{"compound": "silicon-I", "system": "substitutional O atom, q = -1, C2v", "method": "RPBE at r2SCAN's lattice", "mean distance from O to 2 Si neighbours (for the defect's O, 64-site cell, one k-point) [Å]": 1.699}